{"formula": "oxygen vacancy (V_O) in the vicinity of the SiO2/Si(110) interface", "case": "3.4 Å into the amorphous SiO2 from interface 2, at a site bonded to 2 Si", "xc": "r2SCAN meta-GGA", "remark": "one site in one model; the carrier is trapped on other atoms nearby; its rebonding leaves an atom further out short of a bond; the same calculation in HSE06 missed its lab check", "disproportionation energy U_eff for 2 D^q → D^(q+1) + D^(q−1), q = +1 [eV]": -1.21}
{"formula": "pristine GaN (10-10) facet", "case": "C atom (in C4H13N2Si; bonded to 3 H and N; C-N 1.45 Å; one of 2 alike) of reacted SiH(NMe2)3 (split into C4H13N2Si (on Ga and N) and C2H6N (on Ga)), coverage 1.01 per nm²", "xc": "HSE06 ΔSCF on r²SCAN+rVV10 geometries", "remark": "its lab check passed, but had no case like this; other products may be lower", "binding energy Eb of the carbon 1s level with respect to the vacuum level of the surface without adsorbates (calibrated to one measured line) [eV]": 290.69}
{"formula": "Ce-for-Zr substitution at the (010)-plane 180° ferroelectric domain wall in o-phase (Pca2_1) ZrO2", "case": "with the tetragonal pattern reversed and the polar layers in register, which is locally Pbca, charge 0, defect at (0, 0, 0) of the non-polar parent's cell, one defect per 54 Å² of wall, wall moving with oxygen crossing the cation plane", "xc": "r²SCAN on r²SCAN+rVV10 geometries", "remark": "not checked against measurements", "domain-wall step barrier through the defect, easier direction [eV]": 0.762, "barrier to the wall stepping through the defect in the less favourable direction [eV]": 0.802, "largest overall uphill energy for the domain wall to get past the defect, easier of the two directions [eV]": 0.785, "highest overall energy barrier for domain-wall motion past the defect in the harder direction [eV]": 0.802, "Eb of the pristine domain wall (same wall area) [eV]": 0.688}
{"formula": "reaction Hf(N(CH3)2)3(NH2)(Cp)* → Hf(N(CH3)2)2(NH2)(Cp)* + N(CH3)2* on Hf/N-terminated HfN(100)", "xc": "optB88-vdW//rev-vdW-DF2", "remark": "this method puts whole depositions too far uphill", "energy change of the surface reaction, each species adsorbed on its own [eV]": -0.57}
{"formula": "non-crystalline In–Ga–Zn oxide with [In]:[Ga]:[Zn] = 2:1:3", "case": "Zn atom (bonded to 4 O; 3.10 Å from the defect) at an O vacancy (charge 0; the missing O was bonded to 2 In and 2 Zn; nearest metals In at 1.3 Å, Zn at 2.1 Å, In at 2.4 Å, Zn at 3.1 Å and Zn at 3.1 Å)", "xc": "r2SCAN meta-GGA", "remark": "not checked against measurements; a learned potential made the glass; with the core hole its sign may differ", "initial-state Zn 1s core-level binding energy shift relative to the Zn average in the defect-free film [eV]": 0.32, "ΔEB(Zn 1s, initial state) with respect to the same site in the defect-free cell [eV]": 0.10}
{"formula": "an O dangling bond (backed by one Si) with Cl in place of the O near the interface of SiO2 on Si0.75Ge0.25(001) strained to Si", "case": "5.4 Å into the amorphous SiO2 from interface 1", "xc": "HSE06 hybrid DFT", "remark": "one site in one model", "M_tot (spin) for charge state 0 [μ_B]": 0.00, "nearest-neighbor distance of the Cl atom, to Si, charge state 0 [Å]": 2.029, "net atomic charge on the Cl atom from IAO population analysis, charge state 0 [e]": -0.31}
{"formula": "HfO2 with an interfacial layer of SiO2 on Si0.75Ge0.25(001) strained to match silicon", "case": "Si dangling bond (backed by two Ge and one O) with added CH3 (charge 0; 1.1 Å into the amorphous SiO2 from the Si0.75Ge0.25/SiO2 interface at the channel's lower face; nearest its centre are C at 0.1 Å, H at 1.1 Å and H at 1.2 Å) in a stack", "xc": "PBEsol on HSE06 geometries", "remark": "atoms' shifts narrowly missed their lab check; one small model of the interface; the alloy is an ordered stand-in", "initial-state shift in the 2p binding energy of one silicon atom caused by the defect centered 1.7 Å away [eV]": -0.07, "initial-state shift in the 1s binding energy of one oxygen atom caused by the defect centered 2.7 Å away [eV]": -0.11, "initial-state shift in the 1s binding energy of one oxygen atom caused by the defect centered 3.3 Å away [eV]": 0.03, "initial-state shift in the 2p binding energy of one germanium atom caused by the defect centered 3.4 Å away [eV]": -0.06, "initial-state shift in the 1s binding energy of one oxygen atom caused by the defect centered 3.4 Å away [eV]": 0.04, "initial-state shift in the 1s binding energy of one oxygen atom caused by the defect centered 3.5 Å away [eV]": 0.03}
{"formula": "clean Mo(110)", "case": "band of the C-H stretch of CH3 bonded to Ga and Mo (the higher in wavenumber of 2 such; one mode per cell) at the reacting site after the step GaMe3 → GaMe2* + Me*, 1.1 nm² cell", "xc": "DFT (PBEsol)", "remark": "the product may have lower forms", "average bond length for the stretching mode [Å]": 1.104}
{"formula": "zincblende gallium(III) phosphide", "case": "pair made of H in an interstitial position and a Te dopant on a P site, charge 0, atom: P with 4 Ga at 2.34 to 2.36 Å, 2.9 Å from the defect", "xc": "r²SCAN ΔSCF", "remark": "such values missed their lab check, which had only other elements; one k-point can split like atoms by about 0.3 eV", "P 2p core-level shift (CLS) referenced to the ideal bulk crystal [eV]": -0.18, "initial-state term of ΔEB(P 2p) (defective minus perfect crystal) [eV]": -0.17, "screening contribution to the P 2p binding-energy shift with respect to the pristine crystal [eV]": -0.01}
{"formula": "amorphous gallium-zinc oxide (5:1 Ga:Zn)", "case": "Ga atom (bonded to 4 O at 1.82 to 1.89 Å), defect-free, quenched sample 8", "xc": "LAK on r²SCAN geometries", "remark": "such values missed their lab check; a learned potential made the glass", "C_Q (e²qQ/h) of ⁷¹Ga [MHz]": 14.0}
{"formula": "(101) surface of α-cristobalite SiO2 with 4.9 Q³ silanols/nm²", "case": "loss peak (mostly the O-H stretch of hydrogen-bonded OH bonded to Si) in the infrared difference spectrum (after less before, reacting groups only, field normal to the surface, 20 cm-1 line width) of the step O-HfCl3* + HCOOH → O-HfCl2(O2CH)* + HCl (earlier: HfCl4 binds at O-H and loses Cl as HCl), 1.6 nm² cell", "xc": "r²SCAN+rVV10", "remark": "such values missed their lab check in r2SCAN+rVV10; the product may have lower forms", "harmonic normal-mode frequency [cm^-1]": 3635}
{"formula": "polar orthorhombic hafnia", "sg": "Pca21", "case": "pair made of a Sr dopant on a Hf site and a Sr dopant on a Hf site, charge 0, spin 1, about C1 symmetry, nucleus: O with 2 Hf at 2.02 to 2.07 Å, 1 O at 2.23 Å and 1 Sr at 2.57 Å, 3.14 Å from the atom with the most spin", "xc": "DD-PBE0 on HSE06 geometries", "remark": "the electron may be partly the host's own", "isotropic hyperfine interaction with the oxygen-17 nucleus [MHz]": -23.9, "uniaxial hyperfine constant b of the oxygen-17 nucleus (A∥ = a + 2b) [MHz]": -40.2, "nuclear quadrupole coupling constant of ¹⁷O [MHz]": -8.54, "integrated spin magnetization in the atom's Voronoi volume [electrons]": 0.505}
{"formula": "Cd-doped Ge (Fd-3m, 3.4×10²⁰ cm⁻³, 0.781 at.% substitutional Cd)", "case": "periodic array of neutral dopants, at the undoped r2SCAN lattice, no spin-orbit coupling, conduction band edge taken at L", "xc": "TASK on r²SCAN geometries", "remark": "not checked against measurements", "Γ-valley energy relative to the conduction band minimum in the undoped host [eV]": -0.077, "change in Γ-valley energy upon doping, measured from the conduction band edge [eV]": 0.001, "energy above the CBM of the electron valley 0.81 of the way from the zone center to X, without doping [eV]": 0.439, "doping-induced change in the Δ-valley energy (k = 0.81 ΓX) relative to the conduction band edge [eV]": -0.002}
{"formula": "low-density non-crystalline InGaZnO4 (mass density 5.24 g/cm³)", "case": "Ga atom (bonded to 4 O; 3.20 Å from the defect) at an O vacancy with one H 2.6 Å away (charge -1; as H on metal; the missing O was bonded to 2 In and 2 Zn; the metals nearest to the vacant site are In at 1.6 Å, In at 2.0 Å, Zn at 2.2 Å, Zn at 2.3 Å and Ga at 3.4 Å)", "xc": "LAK on r²SCAN geometries", "remark": "such values missed their lab check; a learned potential made the glass; metals trap two of the electrons, and in HSE06 such forms are almost never as stable as charge +1", "C_Q (e²qQ/h) of ⁷¹Ga [MHz]": 25.5}
{"formula": "IrCl(CO)3 + CH3CH(CH3)OH → Ir(CH3CH(CH3)O)(CO)3 + HCl (protonolysis, gas phase)", "xc": "r²SCAN-D4//ωB97X-D3(BJ)", "remark": "the same calculation in ωB97M-V missed its lab check on transition metals' reaction enthalpies", "reaction enthalpy ΔHr (298 K) [kJ/mol]": 76.3}
{"formula": "gallium(III) arsenide", "sg": "F-43m", "case": "Si on As's site at the perfect screw dislocation, Burgers vector 1/2⟨110⟩, line along ⟨110⟩, core structure: glide set, reconstructed with a double period, one defect per 16.0 Å of line", "xc": "r2SCAN meta-GGA", "distance between Si and its closest neighboring atom at the core, charge -1 [Å]": 2.36, "Löwdin Q(Si), core site, charge state -1 [e]": 0.06, "separation between the most favourable binding site and the centre of the dislocation core in charge state -1 [Å]": 0.7, "ΔV/V (Voronoi) of its most favorable site in the clean core (q = -1) [%]": 5.6}
{"formula": "gas-phase dissociation PH(NEt2)2⁺ → P(NEt2)2 + H⁺", "xc": "ωB97M-V//ωB97X-D3(BJ)", "remark": "not checked against measurements", "ΔE_diss(0 K) [eV]": 9.57}
{"formula": "ScAl", "sg": "Pm-3m", "case": "Au dopant on a Sc site", "xc": "r2SCAN meta-GGA", "remark": "not checked against measurements", "Au impurity formation energy, referenced to bulk Au and bulk Sc [eV]": 0.41}
{"formula": "the gas-phase ligand exchange ScH2Cl + SiH4 → ScH3 + SiH3Cl", "xc": "CCSD(T)//ωB97X-D3(BJ)", "remark": "not checked against measurements", "reaction enthalpy ΔHr (298 K) [kJ/mol]": 150.9}
{"formula": "non-crystalline In–Ga–Zn oxide with [In]:[Ga]:[Zn] = 1:3:2", "case": "O atom (bonded to 1 In, 1 Ga and 2 Zn; 3.81 Å from the defect) at interstitial H (charge +1; as a hydroxyl; nearest metals Ga at 2.4 Å, Ga at 2.5 Å, Ga at 2.5 Å, Zn at 2.6 Å and In at 3.1 Å)", "xc": "r2SCAN meta-GGA", "remark": "such values missed their lab check; a learned potential made the glass", "NQCC C_Q for ¹⁷O [MHz]": -2.17, "η (EFG)": 0.53}
{"formula": "tantalum hemicarbide", "sg": "P-3m1", "case": "Zn diffusion via vacancies, on Ta's site, paired with a vacancy of Ta", "xc": "r2SCAN meta-GGA", "magnetic moment of Zn at the transition state [μ_B]": 0, "relaxation volume at the saddle point [Å3]": -4.5, "shortest Zn–C separation in the transition-state geometry [Å]": 2.19, "shortest Zn–Ta separation in the transition-state geometry [Å]": 2.76}
{"formula": "H_i near the SiO2/GaN(1-100) interface", "case": "2.9 Å into the amorphous SiO2 from interface 2, bonded to 1 O at charge +1, bonded to 2 Ga at charge -1, Fermi level at the VBM of GaN, against H2 molecules", "xc": "HSE06 hybrid DFT", "remark": "one site in one model; not checked against measurements", "ΔHf (q = 0) [eV]": 2.27}
{"formula": "amorphous indium-zinc oxide (5:1 In:Zn)", "case": "O atom (bonded to 2 In and 2 Zn; 3.73 Å from the defect) at an O vacancy holding one H (charge -1; as H on metal; the missing O was bonded to 4 In; nearest metals In at 2.0 Å, In at 2.2 Å, In at 2.3 Å, In at 2.4 Å and Zn at 3.3 Å)", "xc": "HSE06 on r²SCAN geometries", "remark": "such values missed their lab check; a learned potential made the glass; it may ionize in a larger cell; metals trap two of the electrons, and in HSE06 such forms are almost never as stable as charge +1", "NQCC C_Q for ¹⁷O [MHz]": -1.56}
{"formula": "amorphous indium-zinc oxide (1:2 In:Zn)", "case": "O atom (of a hydroxyl; neighbours Zn at 1.92 Å (which has 4 O), In at 2.14 Å (4 O); H at 0.984 Å; 0.98 Å from the defect) at interstitial H (charge -1; as a hydroxyl; nearest metals Zn at 2.4 Å, Zn at 2.4 Å, In at 2.6 Å, In at 2.7 Å and Zn at 2.7 Å)", "xc": "HSE06 ΔSCF on r²SCAN geometries", "remark": "a learned potential made the glass; it may ionize in a larger cell; metals trap two of the electrons, and in HSE06 such forms are almost never as stable as charge +1; includes a lasting rearrangement of the glass; without the cell's charged background, about 0.2 eV higher per unit of positive charge", "O 1s binding energy relative to the average for oxygen in the defect-free film [eV]": 1.37}
{"formula": "H-capped 4H-SiC(11-20)", "case": "reaction NH3(g) + H* → NH2* + H2(g) (exchange with a surface group; the two bonds swap partners) at a surface Si atom, 1.07 nm² cell", "xc": "HSE06-D3(BJ)//r²SCAN+rVV10", "remark": "not checked against measurements", "reactant adsorption energy (negative if bound) [eV]": -0.19, "reaction energy with reactants and products at infinite separation [eV]": -0.34, "reaction energy ΔE from non-interacting reactants to adsorbed products, desorption not included [eV]": -0.40, "desorption energy of the gas-phase product [eV]": 0.06}
{"formula": "MoSi2N4/MoSi2N4 bilayer at 0° twist in AbBcBbA BcCaCcB registry", "case": "at -2% biaxial strain, sites lettered from the bottom, anions in capitals", "xc": "rev-vdW-DF2 with spin-orbit coupling", "remark": "not checked against measurements", "energy of the valence band top at the Gamma point measured from the vacuum level above [eV]": -5.718, "VBM weight on layer 1 from the bottom [%]": 86, "VBM weight on layer 2 from the bottom [%]": 14, "K-point conduction-band minimum (CBM) measured from the upper-surface vacuum level [eV]": -3.601, "fraction of the CBM state localized on layer 1 from the bottom [%]": 0.00, "fraction of the CBM state localized on layer 2 from the bottom [%]": 100}
{"formula": "one Au atom adsorbed on Si(111) with each topmost Si atom capped by a single H", "case": "including any reaction with the surface", "xc": "rev-vdW-DF2", "remark": "the same calculation in r2SCAN+rVV10 missed its lab check; it reacts with the surface, and a lower structure may well be missing", "single-atom adsorption strength relative to the gas-phase atom (higher = more strongly bound) [eV]": 1.37}
{"formula": "monoclinic HfO2(001) on amorphous SiO2", "case": "Hf atom (bonded to 6 O at 2.05 to 2.25 Å; 2.2 Å from the defect's centre; 4.1 Å into the monoclinic HfO2 from the interface) at an O vacancy (charge +1; spin moment 1 μB; 5.9 Å into the monoclinic HfO2 from the interface) in a stack", "xc": "r²SCAN ΔSCF on HSE06 geometries", "remark": "atoms' shifts narrowly missed their lab check; one small model of the interface; the mean of any spin-split line; includes a move of the unpaired electrons, which photoemission may not show; the frozen core made Hf's shifts 21% too large in test molecules", "Hf 4f core-level shift relative to the same atom in the defect-free structure [eV]": -0.21}
{"formula": "H-covered, 2×2-reconstructed GaP(001) surface", "case": "neutral Te atom on P's site, one H on each dimer, 1.18 nm² cell", "xc": "r²SCAN+rVV10", "remark": "this method missed its lab check; the dopant has lost some of that site's bonds", "segregation energy from the ninth atomic layer to the top atomic layer (a threefold site next to one anion) (negative if favourable) [eV]": -1.72}
{"formula": "gas-phase protolysis Mo((CH3)3CN)2(N(CH3)2)2 + CH3CH(CH3)OH → Mo(CH3CH(CH3)O)((CH3)3CN)2(N(CH3)2) + HN(CH3)2", "xc": "PBE0-D3(BJ)//ωB97X-D3(BJ)", "remark": "the same calculation in ωB97M-V missed its lab check on activation energies", "enthalpy of activation at 298 K (singlet pathway, from separated reactants) [kJ/mol]": 1.5}
{"formula": "4-atom Ta cluster on clean beta-phase Si3N4(0001)", "case": "lowest flat-lying form", "xc": "r²SCAN+rVV10", "remark": "the surface is metastable, as it has a lower form", "minimum Ta-Ta interatomic distance in the cluster [Å]": 2.51, "shortest distance to a surface N atom [Å]": 1.96, "total Bader charge of the cluster [e]": 4.52, "net spin magnetisation of the cluster by Hirshfeld partitioning [μ_B]": 3.7, "cluster–support adhesion energy, E_adh (gas-phase cluster fixed in the adsorbed geometry as reference, positive for binding) [eV]": 23.94}
{"formula": "initial complex of BH(CH3)2 with AlH3 on the gas-phase ligand-exchange pathway to BH2CH3 + AlH2(CH3)", "case": "singlet", "xc": "ωB97X-D3(BJ)", "B-C internuclear distance for the bond broken in going from reactants to products [Å]": 1.60, "MBO of the B–C bond that breaks in the reaction": 1.23, "Al-H internuclear distance for the bond broken in going from reactants to products [Å]": 1.72, "MBO of the Al–H bond that breaks in the reaction": 0.47, "boron–hydrogen distance for the bond that the reaction forms [Å]": 1.32, "B–H Mayer BO (bond made in the reaction)": 0.46}